{"formula": "monoclinic ordered TaWS0.5Se3.5", "sg": "Pm", "case": "neutral interstitial Cu (Cu(i)), 24-atom host supercell", "xc": "r²SCAN+rVV10", "largest shift of a host atom [Å]": 0.123}
{"formula": "CoNiTe4", "sg": "C2/m", "xc": "AM05", "density of states within about 0.2 eV of the Fermi level [states/eV per atom]": 0.483}
{"formula": "monoclinic Al1 Ca2 F8(100) surface", "sg": "C2/m", "case": "8.8 Å thick film", "xc": "r²SCAN+D3(BJ)-ATM", "work function [eV]": 8.05}
{"formula": "rhombohedral Co1 Ni5 Pd1(11-20) surface", "sg": "R3m", "case": "3.8 Å thick film", "xc": "vdW-DF-C09", "density of states within about 0.2 eV of the Fermi level [states/eV per atom]": 1.689, "spin polarisation near the Fermi level [%]": -78.56, "largest spin moment on one atom [μB]": 1.915}
{"formula": "tetragonal Cu2 Hf1 Pd5", "sg": "I4/mmm", "xc": "r2SCAN", "volume [Å³/atom]": 14.5}
{"formula": "orthorhombic Al1 Ti4 V1", "sg": "Amm2", "xc": "PET-MAD-S 1.6 (machine-learned potential)", "remark": "doubtful: the cell and its end members may not have kept one structure", "energy of mixing from V5Al and Ti5Al in the Cmmm structure [meV/atom]": 50.58}
{"formula": "cubic Ga17 Ru6 Sc6 Zn1", "sg": "Fm-3m", "xc": "PBEsol", "density of states within about 0.4 eV of the Fermi level [states/eV per atom]": 0.370}
{"formula": "Ta5W2", "sg": "R-3m", "xc": "PET-OMAD-S (machine-learned potential)", "remark": "without LO-TO splitting", "highest zone-center phonon [cm-1]": 179}